Simulation summary

ZnSe, B interstitial migration, q = +3 by HSE06 -> E_mig for 3D diffusion 1.23 eV
La2Ti3O9 [C2/m], O vacancy defect, multiplicity 2, Wyckoff letter c, fractional position 0, 0, 0.5 by DD-RSH-CAM (remark: further charges may be stable; The perfect crystal gains by a distortion that a defect or a carrier set off in another calculation, so it is probably unstable at 0 K, and these numbers are for the undistorted form) -> transition level ε(+2/+1) measured from the VBM 4.48 eV, transition level ε(+2/+1) measured down from the CBM 0.00 eV, transition level ε(+1/0) measured from the VBM 4.48 eV, donor ionization energy (+1/0) 0.00 eV